Simulation summary

CaLa2Mg2 (Cmcm)
functional: r²SCAN
magnetic moment: 0.17 μB per atom

Y3Sc2 (R-3m)
functional: r²SCAN
magnetic moment: 0.00 μB per atom

MnPd4Au (C2/m)
functional: r²SCAN
magnetic moment: 0.00 μB per atom

CeFeI6 (P-31m)
functional: r2SCAN+U+rVV10
magnetic moment: 0.00 μB per atom

K2FeF5 (C2/m)
functional: r2SCAN+U
magnetic moment: 0.00 μB per atom

Ca2AlRuO6 (P4/mmm)
functional: r²SCAN
magnetic moment: 0.00 μB per atom

NaSrRuO4 (I4mm)
functional: r²SCAN
magnetic moment: 0.00 μB per atom

Ba2CrS4 (Pnma)
functional: r2SCAN+rVV10
magnetic moment: 0.29 μB per atom

NaTcH2Cl8 (C2/m)
functional: r2SCAN+rVV10
magnetic moment: 0.17 μB per atom

SrCuNiF6 (C2)
functional: r2SCAN+U
magnetic moment: 0.33 μB per atom

V7Ga (I4/mmm)
functional: r²SCAN
magnetic moment: 0.00 μB per atom

Y4Rh3Bi8 (P-4m2)
functional: r2SCAN+rVV10
magnetic moment: 0.05 μB per atom

Sc2MnPdC (P4/mmm)
functional: r²SCAN
magnetic moment: 0.00 μB per atom

V5PdPt4 (P4/mmm)
functional: r²SCAN
magnetic moment: 0.00 μB per atom

BaLaF6 (P-1)
functional: r²SCAN
magnetic moment: 0.12 μB per atom

InNp2Cl8 (C2/m)
functional: r2SCAN+rVV10
magnetic moment: 0.64 μB per atom

Y2Pt3Al9 (C2/c)
functional: r²SCAN
magnetic moment: 0.07 μB per atom

Cs2UOCl5 (I4mm)
functional: r2SCAN+U
magnetic moment: 0.11 μB per atom

YMgSi (Pnma)
functional: r²SCAN
magnetic moment: 0.16 μB per atom

CuRu3O12 (R3c)
functional: r2SCAN+U
magnetic moment: 0.06 μB per atom

chiolite-type Na5Fe3F14 (P4/mnc)
functional: r2SCAN+U
magnetic moment: 0.23 μB per atom
lab value: Na5Fe3F14 (chiolite): saturation moment per atom = 0.226 μB (4.2 K)

Y5AgAu2 (I4/mcm)
functional: r²SCAN
magnetic moment: 0.10 μB per atom

Lu6Co30P19 (P-6)
functional: r²SCAN
magnetic moment: 0.16 μB per atom

K3Ca2VF9 (P-3m1)
functional: r2SCAN+U
magnetic moment: 0.20 μB per atom

C3H8Cl5N2NaO2Os (P-1)
functional: r2SCAN+rVV10
magnetic moment: 0.00 μB per atom

MnSbO2At (P21/m)
functional: r2SCAN+rVV10
magnetic moment: 0.00 μB per atom

Zr6Co5Rh (Cmmm)
functional: r²SCAN
magnetic moment: 0.49 μB per atom

La2FeZn2Ge4 (I4/mmm)
functional: r²SCAN
magnetic moment: 0.00 μB per atom

LiY2IrO6 (P21/c)
functional: r²SCAN
magnetic moment: 0.00 μB per atom

LiV2O5 (Pnma)
functional: r2SCAN+U
magnetic moment: 0.00 μB per atom

W3MnIr4 (I4/mmm)
functional: r²SCAN
magnetic moment: 0.00 μB per atom

Li3Pa3VSe8 (R-3m)
functional: r²SCAN
magnetic moment: 0.47 μB per atom